A Fe atom (in C4FeO4; bonded to 4 C, and to O of the surface) of the adsorbed product of the step Fe(CO)5 → Fe(CO)4* + CO on hydroxylated (-111) surface of monoclinic HfO2 with 2.3 terminal and 2.3 bridging OH groups per nm² (areal coverage of 0.76 per square nanometer) was studied in HSE06 ΔSCF on r2SCAN+rVV10 geometries (remark: not checked against measurements; the product may have lower forms; less sure, as electrons probably drifted into a level that the hole pulls down; less sure for a transition metal in a compound), where its core-level Fe 2p3/2 binding-energy shift (relative to Fe bonded to 5 C in gaseous Fe(CO)5) equals -1.46 eV.